At the LAK level, HfN4NbTi2 (P2/m, #10) shows a density of states within about 0.2 eV of the Fermi level of 0.404 states/eV per atom.

According to DFT (PBEsol), GePd2Si (P21, #4) has a density of states within about 0.2 eV of the Fermi level of 0.299 states/eV per atom.

According to revTPSS, C3Ga2Zn2 (R3m, #160) (on the lattice of Zn2Sn2C3) has a density of states within about 0.2 eV of the Fermi level of 0.543 states/eV per atom.

At the r2SCAN meta-GGA level, δ-AuSn (P63/mmc) shows a density of states within about 0.2 eV of the Fermi level of 0.313 states/eV per atom and a mean Fermi velocity of 12.04 10⁵ m/s.

According to rev-vdW-DF2, Se2Te2TiW (P-6m2, #187) has a density of states within about 0.2 eV of the Fermi level of 0.525 states/eV per atom.

According to LDA (VWN), NbTi5 (Pmmm, #47) (+2.4% biaxial strain in the (010) plane, other dimensions held) has a density of states within about 0.2 eV of the Fermi level of 1.908 states/eV per atom.

At the DFT (PBE) level, WC-type NNb (P-6m2, #187) (-0.5% uniaxial strain along [0001]) shows a density of states within about 0.2 eV of the Fermi level of 0.118 states/eV per atom, an energy relative to the unstrained cell of 0.655 meV/atom and a uniaxial stress, positive in tension of -3.538 GPa.

At the SCAN level, Ge3Si3VW2 (Cm, #8) (-4.5% biaxial strain in the (001) plane, other dimensions held) shows a density of states within about 0.2 eV of the Fermi level of 0.285 states/eV per atom.

At the DFT (PBE) level, BCr2Hf4N (P-3m1, #164) shows a density of states within about 0.2 eV of the Fermi level of 0.874 states/eV per atom, a spin polarisation near the Fermi level of 6.04 % and a largest spin moment on one atom of 2.389 μB.

At the DFT-LDA level, Ca2O6SbV (I4/m, #87) shows a density of states within about 0.2 eV of the Fermi level of 0.487 states/eV per atom, a spin polarisation near the Fermi level of 98.44 % and a largest spin moment on one atom of 1.928 μB.

According to LAK, Li2Si (R-3m, #166) (-3% uniaxial strain along [0001]) has a density of states within about 0.2 eV of the Fermi level of 0.183 states/eV per atom.

According to DFT (PBEsol), LaO3V (Pm-3m, #221) (remark: not the ground state) has a density of states within about 0.2 eV of the Fermi level of 0.544 states/eV per atom and a spin polarisation near the Fermi level of 22.86 %.